Computed values

Compound  System  Functional  Remark  Result
hydroxylated monoclinic HfO₂(1̄11) surface (2.3 terminal OH/nm², 2.3 bridging OH/nm²)  C atom (in C6H14O2Ti; bonded to 3 H and C; 2.4 Å above the adsorbate-free surface's top heavy atom; one of 2 alike) of the adsorbed product of the step O-H* + O-Ti(OiPr)3* → (O)2Ti(OiPr)2* + iPrOH (earlier: Ti(OiPr)4 binds at O-H and loses OiPr as iPrOH), 0.76 nm⁻² coverage  r2SCAN on r2SCAN+rVV10 geometries  the product may have lower forms  ground-state q_Bader(C) 0.04 e; Bader charge on C in the core-hole state, including the charge of the hole -1.10 e; change in adsorbate Bader electron population from the ground state to the core-hole state (overestimates electron transfer) 0.15; range of initial-state C 1s core-level shifts among like atoms (max − min) 0.12 eV
(101) surface of α-cristobalite SiO₂ with a single-silanol density of 4.9 nm⁻²  C atom (in a molecule with no bond to the surface; bonded to 3 H and C) of intact adsorbed (1,5-cyclooctadiene)(ethylcyclopentadienyl)iridium, 0.61 nm⁻² coverage  r2SCAN on r2SCAN+rVV10 geometries  -  ground-state q_Bader(C) 0.05 e; Bader charge on C in the core-hole state, including the charge of the hole -1.10 e; change in adsorbate Bader electron population from the ground state to the core-hole state (overestimates electron transfer) 0.04